DFT results

* YGaI [#164], 2D form, 2-layer slab: optB88-vdW density of states within about 0.2 eV of the Fermi level 0.160 states/eV per atom
* CaMnGe2O7 [#5], point defect Pb_{Ge}, 1-in-6 replacement: DFT (PBEsol) substitution energy 3.3 eV
* Cu3Sn, (001) film, about 10 Å thick, with Ti for the outermost Sn: HSE06 hybrid DFT work function 3.7 eV
* TiTaCo2Al4 [P4mm], Hf substituting for Ta, 1 in 4: HSE06 hybrid DFT density of states within about 0.4 eV of the Fermi level 0.427 states/eV per atom